First-principles data

When the etch step (*Si)SiF3 + H2O(g) → *SiH + SiF3(OH)(g) (H2O breaking the last Si-Si back bond; once the site has reacted with 2 HF) on Si(111), with one H on each top Si atom (1.15 nm² cell) is calculated with ωB97M-V//r2SCAN+rVV10 with a CCSD(T) cluster correction (remark: not checked against measurements), the reactant adsorption energy before reaction (negative means binding) is -0.21 eV, the E<sub>rxn</sub>, isolated reactants to isolated products is -1.41 eV, the ΔE from separated reactants to adsorbed products, prior to desorption is -1.79 eV and the E<sub>des</sub> of the gaseous product is 0.37 eV.
When the etch step (*O)SiF3 + HCOOH(g) → *OH + SiF3(OCHO)(g) (HCOOH breaking the last Si-O back bond; once the site has reacted with 2 HF) on a-SiO<sub>2</sub> (4.1 OH/nm²) (at the Si atom initially coordinated to three F at 1.56, 1.57 and 1.57 Å and one O at 1.60 Å, breaking the 1.60 Å bond, 1.45 nm² supercell) is calculated with HSE06-D3(BJ)//r2SCAN+rVV10 with a ωB97M-V cluster correction (remark: not checked against measurements; one patch of a glass that a learned potential made; one site of one small amorphous model; the surface is metastable, as it has a lower form), the E<sub>ads</sub> of the reactant (negative if bound) is -0.61 eV, the E(separated products) − E(separated reactants) is 0.62 eV and the reaction energy before product desorption (relative to isolated reactants) is 0.21 eV.
We ran RPBE//r2SCAN+rVV10 on the etch step Cl2(g) → Cl (on a further Si) + Cl (on a further Si), with the surface's Ge-Si and Ge-Si parted (the first reaction of Cl2 near the Ge-Ge back bond of (*Ge)2(*SiH)GeH) on Si<sub>0.5</sub>Ge<sub>0.5</sub>(100)-(2×1) with one H per dimer atom (1.22 nm^2 surface supercell) (remark: not checked against measurements; one random arrangement of the alloy) and found that its reactant adsorption energy before reaction (negative means binding) is 0.07 eV.
When the etch step Br2(g) → Br (on 1 Hf and 1 O) + Br (on 2 Hf) (Br2 breaking its Br-Br bond) on bare monoclinic HfO2(-111) (1.31 nm² cell) is calculated with r2SCAN+rVV10 (remark: not checked against measurements), the reactant adsorption energy before reaction (negative means binding) is -0.90 eV and the energy of reaction, separated reactants to product is -1.17 eV.